Simulation summary

According to DFT-HSE06, the point defect Cd_In (site 3 of 4) in In4Ga2AlP7 (R3m, no. 160) (sublattice concentration 1/12) has a calculated gap between filled and empty levels of 0.000 eV. According to DFT (LDA), a (11-20) film of ZnSnSbBi (about 9 Å thick, orientation given in the ordered crystal's axes, with phosphorus in place of the outermost bismuth) has an electron affinity of 4.5 eV. At the DFT-PBEsol level, Pb2SrCaTe4 (P2/m) shows a volume of 34 Å³ per atom. According to DFT-PBEsol, the (11-20) PtAu2 surface (P-3m1, no. 164) (t_film = 4.3 Å) has a density of states within about 0.2 eV of the Fermi level of 0.873 states/eV per atom. According to HSEsol, the (110) MoPt3 surface (Pmmm, no. 47) (t_film = 4.5 Å) has a work function of 5.5 eV. At the WC level, Au3Cu (Pm-3m) shows a calculated band gap of 0.0 eV. Experimentally, it has a band gap of 0 eV (ordered L1_2, metallic, no gap). At the DFT-PBEsol level, the point defect Zn_Al (site 1 of 2) in aluminum (Al) (P4_132, no. 213) (sublattice concentration 1/40) shows a substitution energy of 0.1 eV. According to HISS, the (110) Fe3CoNi surface (P4mm, no. 99) (t_film = 6.9 Å) (remark: doubtful: it includes the strain energy of another functional's geometry) has a surface energy of 1.3 J/m². At the DFT-HSE06 level, the point defect Pd_Al in B20 PtAl (sublattice concentration 1/16) shows a substitution energy of 2.5 eV. According to DFT-HSE06, Al6SbPAs4 (Cm, no. 8) has a calculated band gap of 1.9 eV. At the TM level, the (100) CaAg2Ge2 surface (I4/mmm, no. 139) (t_film = 4.3 Å) (remark: doubtful) shows a density of states within about 0.2 eV of the Fermi level of 0.612 states/eV per atom. According to DFT-r2SCAN, the (010) LiAg3Ru2O6 surface (C2/m, no. 12) (t_film = 8.9 Å) has a mean distance to the nearest neighbour of 1.959 Å, a distance between the film's outermost nuclei of 8.759 Å and a shortest distance between two atoms of 1.770 Å.